Computed values

We ran GGA-PBEsol on InO$_2$SY (P4mm) and found that its elastic constant C33 is 165.0 GPa, its elastic constant C44 is 21.47 GPa, its Poisson's ratio (Hill average) is 0.325, its longitudinal speed of sound in a polycrystal is 5.363 km/s, its transverse speed of sound in a polycrystal is 2.730 km/s and its elastic Debye temperature is 351.3 K.

When Al$_3$GaP$_6$Sc$_2$ (P31m) is calculated with GGA-PBEsol, the elastic constant C33 is 103.0 GPa, the elastic constant C44 is 19.70 GPa, the highest zone-centre vibration of the computed cell is 397.2 cm⁻¹, the Poisson's ratio (Hill average) is 0.372, the longitudinal speed of sound in a polycrystal is 6.289 km/s and the transverse speed of sound in a polycrystal is 2.837 km/s.